We ran DFT (PBEsol) on B$_2$PAs (R3m) (-1.2% biaxial strain in the (10-10) plane) and found that its theoretical min. direct gap is 2.771 eV.
We ran r2SCAN meta-GGA on C12H16Cl2CuN4O8 (P-1) (remark: doubtful: it includes the strain energy of another functional's geometry) and found that its E$_{form}$ is -0.15 eV atom⁻¹.
When Ti$_2$Re$_2$S$_7$Te (Pm) is calculated with r2SCAN+D3(BJ), the volume per atom is 19.0 Å3/atom.
When CdZrSi2O7 (C2) is calculated with GW (G0W0 from HSE06), the theoretical band gap E$_g$ is 6.38 eV.
When La4GeAsTe2 (P2/m) is calculated with HSE06 hybrid DFT, the Debye characteristic temperature from elastic data is 251.1 K.
When TlLaIn2Cl6 (R3) is calculated with MACE-MPA-0 (machine-learned potential), the E$_{form}$ is -1.62 eV atom⁻¹.
When Rb3AuGe4 (Pmmn) is calculated with DFT (PBEsol), the theoretical min. direct gap is 0.994 eV.
We ran HSE06 hybrid DFT on Ti$_5$Cu$_6$Al (Immm) and found that its E$_{form}$ is -0.13 eV atom⁻¹.